DFT results

Task: estimate the r²SCAN result for Y5HfN6 (space group No. 12).
Answer: volume 14.0 Å^3/atom

Task: estimate the r²SCAN result for Sr2Zn3O5 (space group No. 71).
Answer: volume 12.9 Å^3/atom

Q: What does r²SCAN+rVV10 give for Ca3InP3 (space group No. 62)?
A: The volume is 23.8 Å^3/atom.

Task: estimate the r²SCAN+rVV10 result for Ag8RuSb7S8 (space group No. 1).
Answer: volume 25.0 Å^3/atom